Ti3Ga (space group I4/mmm) by HSE06 → average DOS within approximately ±0.2 eV of the Fermi level 0.543 states/eV per atom, mean carrier speed at the Fermi energy 4.028 10⁵ m/s
TaPt (space group P4/nmm), +3% isotropic strain within the (100) plane by optB88-vdW → average DOS within approximately ±0.2 eV of the Fermi level 0.492 states/eV per atom, mean carrier speed at the Fermi energy 5.453 10⁵ m/s, strain energy per atom 18.00 meV atom⁻¹, mean in-plane stress σ∥ (positive = tensile) 5.408 GPa
Al5N2P2Sb (space group R3m), uniaxial [11-20] strain of +0.75% by HSE12s (remark: doubtful) → average DOS within approximately ±0.2 eV of the Fermi level 0.154 states/eV per atom
ZrNbCGa (space group P-3m1) by SG4 → average DOS within approximately ±0.2 eV of the Fermi level 0.287 states/eV per atom
Mo2TiS5Se (space group Cm), cell parameters taken from Hf2TiS5Se by r²SCAN → average DOS within approximately ±0.2 eV of the Fermi level 0.343 states/eV per atom
La3YO (space group Pm-3m), at 1.5 GPa by LDA → average DOS within approximately ±0.2 eV of the Fermi level 0.751 states/eV per atom
Ti4InGeN2 (space group P-6m2) by SOGGA11 → average DOS within approximately ±0.2 eV of the Fermi level 0.636 states/eV per atom
Y2Zn2Te (space group P-6m2) by optPBE-vdW → average DOS within approximately ±0.2 eV of the Fermi level 0.624 states/eV per atom, Drude plasma energy ħω_p averaged over directions 2.502 eV, ωp (basal plane) 2.748 eV, intraband plasma energy for polarisation parallel to the c axis 1.920 eV, directionally averaged resistivity–mean free path product 29.69 10⁻¹⁶ Ω m², in-plane ρλ product 26.13 10⁻¹⁶ Ω m²